DFT-LDA gives a (001)-oriented surface of Zr₂Ag (I4/mmm) (12.1 Å thick film) a density of states within about 0.2 eV of the Fermi energy of 1.455 states/eV per atom.
GGA-PBE predicts that the (001) surface of Hf2ZrCN2 (I4/mmm) (13.9 Å film) has a density of states within about 0.2 eV of the Fermi energy of 0.261 states/eV per atom.
GGA-PBEsol predicts that CoNi2 (C2/m) has a density of states within about 0.2 eV of the Fermi energy of 1.214 states/eV per atom, a spin polarisation near the Fermi level of -73.94 % and a maximum local spin moment of 1.648 Bohr magnetons.
PBE+D3(BJ) predicts that AgCuIn₄ (I422) has a density of states within about 0.2 eV of the Fermi energy of 0.408 states/eV per atom.
GGA-PBEsol predicts that a (112̄0)-oriented surface of HfTiN₂ (P6̄m2) (4.5 Å thick film) has a density of states within about 0.2 eV of the Fermi energy of 0.671 states/eV per atom.
r2SCAN+rVV10 gives the (010) surface of WMoGeSi3 (Amm2) (4.6 Å film) a density of states within about 0.2 eV of the Fermi energy of 0.547 states/eV per atom.
WC gives a (001)-oriented surface of rocksalt ZrC (Fm3̄m) (14.1 Å thick film) a density of states within about 0.2 eV of the Fermi energy of 0.164 states/eV per atom.
GGA-PBE gives a (110)-oriented surface of L21 MnCo₂Ge (4.0 Å thick film) a density of states within about 0.2 eV of the Fermi energy of 1.048 states/eV per atom, a spin polarisation near the Fermi level of 7.93 % and a maximum local spin moment of 3.264 Bohr magnetons.
GGA-PBE predicts that the (110) surface of TiTaRu2 (Fm-3m) (8.8 Å film) (remark: doubtful) has a density of states within about 0.2 eV of the Fermi energy of 0.723 states/eV per atom.
r²SCAN predicts that a (0001) film of Ag (about 10 Å thick, with In for the outermost Ag) (remark: doubtful) has a density of states within about 0.2 eV of the Fermi energy of 0.355 states/eV per atom.
GGA-PBEsol predicts that a (100)-oriented surface of NiCuAl₂ (Imm2) (4.1 Å thick film) (remark: doubtful) has a density of states within about 0.2 eV of the Fermi energy of 0.634 states/eV per atom.
GGA-PBE predicts that a (010)-oriented surface of FeB-type LaSi (7.9 Å thick film) has a density of states within about 0.2 eV of the Fermi energy of 0.702 states/eV per atom.